Calculated properties

Crystal  Symmetry  System  Functional  Remark  Enthalpy of formation [eV/atom]
tetragonal zirconium niobium nitride ZrNbN₂  P4/mmm  -  DFT-r2SCAN  doubtful: it includes the strain energy of another functional's geometry  -1.49
hafnium niobium selenide HfNbSe₄  -  two-dimensional (2D) nanosheet  DFT-PBEsol  -  -1.03
Al8P7As  Pmm2  -  MACE-MPA-0 (machine-learned potential)  -  -0.62
monoclinic lead germanide Pb₃Ge₅  Cm  -  LAK  -  0.27